SiTe2 [P6_3/mmc] / DFT-LDA / volume: 25.8 Å^3/atom
CsPb2F5 [I4/mmm] / DFT-LDA / harmonic mean of the directional hole effective masses: 0.834 mₑ / elastic tensor component C11: 107.9 GPa / elastic tensor component C12: 61.44 GPa / elastic tensor component C13: 12.18 GPa / elastic tensor component C33: 52.51 GPa
C6Cl2N2S4 [P21/c], -1.2% biaxial strain in the (001) plane / r2SCAN+D4 / harmonic mean of the directional hole effective masses: 3.405 mₑ
Ni4Sn3Bi [Cm] / r2SCAN meta-GGA / near-Fermi-level density of states (DOS, window half-width ≈ 0.2 eV): 0.475 states/eV per atom
YNiGe2 [Cmcm] / r2SCAN meta-GGA / near-Fermi-level density of states (DOS, window half-width ≈ 0.2 eV): 0.392 states/eV per atom
hexagonal Gd2O3 [P-3m1], -0.8% biaxial strain in the (11-20) plane / r2SCAN meta-GGA / harmonic mean of the directional hole effective masses: 1.021 mₑ / largest single-site spin moment (m_max): 6.750 μ_B
VHg5Ag2 [I4/mmm] / HSEsol / near-Fermi-level density of states (DOS, window half-width ≈ 0.2 eV): 0.270 states/eV per atom / spin polarization around the Fermi energy: -13.13 % / largest single-site spin moment (m_max): 3.171 μ_B
Ti3TaCo4Al4 [Pmm2] / DFT (PBEsol) / enthalpy of formation: -0.28 eV atom⁻¹